Computed values

According to HSE06 hybrid DFT, Mg4PbSiO8 (space group P3m1) has a calculated band gap of 3.7 eV.